Computed values

formula & space group & system & theory & remark & energy of formation [eV] \\
\hline
tetragonal ordered Ge₀.₈Si₀.₂ & I4̄m2, no. 119 & neutral missing Ge atom (site 2 of 5), Si-rich limit, 50-atom supercell & DFT-PBEsol & - & 2.91 \\
orthorhombic ordered MoS₀.₅Se₁.₅ & Imm2, no. 44 & neutral missing Mo atom (next to 4 S and 2 Se), vs. pure elements, 24 atoms/cell & DFT (LDA) & doubtful: it includes the strain energy of another functional's geometry & 6.29 \\